[DFT (PBEsol)] ZnCdMg₂O₄ (space group P3m1, trigonal), +2.4% equibiaxial strain in (0001), other strain components zero: computed smallest direct gap = 0.768 eV